Computed values

## thermal ALD of Ir on Ir(111) from Ir(acac)(CO)2, then Si2H6, doses: 10 Pa for 2 s then 100 Pa for 10 s, with 5 s purges, acac: acetylacetonate
a mean-field microkinetic model on r²SCAN+rVV10//rev-vdW-DF2 (worse than guessing on published processes) results
remark: this model missed its lab check; the model has no sink for the precursor's carbon, so any that stays limits growth; unlimited, CVD-like growth from an endless supply of gas, with solid SiC favoured
net growth per cycle (GPC) of Ir at 400 °C: 7.4 atoms/nm²